Calculated properties

Cd2 P3 Sb1 Sn2 (space group C2); r2SCAN+rVV10; calculated lowest direct bandgap 0.45 eV
Ag2 Cd1 Ge1 Se2 Te2 (space group C2); HSE06; calculated lowest direct bandgap 0.96 eV
ordered Mg$_{0.25}$Hg$_{0.75}$S (space group P$\bar{4}$3m); HSE06; calculated lowest direct bandgap 1.37 eV
MgBe2Se3 (space group Cc); HSE06; calculated lowest direct bandgap 3.84 eV; calculated band gap in the presence of spin-orbit coupling 3.40 eV; density 3.90 g/cm^3; formation energy with respect to competing phases 52 meV per atom